Computed values

Calculations on a (0001)-oriented surface of cesium molybdenum telluride (CsMo₃Te₃) (P6₃/m) (d_slab = 11.4 Å) with GGA-PBEsol yield a vacuum work function of 4.2 eV. Calculations on strontium selenite(1 0 0) (P2₁/m) (d_slab = 12.6 Å) with r²SCAN yield an ionization potential (IP) of 5.4 eV. Calculations on cesium thallium copper chloride (CsTlCu₂Cl₄) (I222) with HSE yield a calculated band-gap energy of 4.3 eV. With r2SCAN+SOC, we obtain for MgPd₅Ga₂ intermetallic (I4/mmm) a DOS within ~0.4 eV of EF of 0.253 states/eV per atom. With SCAN+rVV10, we obtain for Ag replacing Au (AgAu) (next to 2 Si) in barium gold silicide (Ba₂Au₃Si) (Pmm2) (1/12 substitution) (remark: doubtful: it includes the strain energy of another functional's geometry) a substitution energy of 1.1 eV. With GGA-PBEsol, we obtain for S replacing Se (SSe) (next to 1 Ag) in calcium lanthanum silver selenide (CaLaAgSe₃) (P2₁/m) (1/12 substitution) a calculated largest eigenvalue gap in the neighborhood of the Fermi level of 0.763 eV and a calculated E_gap (HOMO-LUMO) of 0.763 eV. Calculations on Ca₂AsH (P4/nmm) with SevenNet-l3i5 (machine-learned potential) (remark: without LO-TO splitting) yield an ω_max(Γ) of 1282 1/cm. With r²SCAN, we obtain for a (010)-cut slab of RuIrCo₃ intermetallic (approximately 7 Å thick, indexed in the ordered unit cell, with Ni on the outermost Co sites) (remark: doubtful) a vacuum work function of 4.9 eV.